Calculated properties

WC predicts that the neutral Si vacancy (V_Si) (site 1 of 2) in YSi2TaO8 (I-4) (calculated in a cell of 24 atoms) has a net spin moment of the cell of 4 μB and a largest spin moment on one atom of 0.430 μB.
r²SCAN predicts that a (11-20)-oriented Si3C surface (R3m) (thickness t = 6.6 Å) has a density of states within about 0.2 eV of the Fermi level of 0.201 states/eV per atom.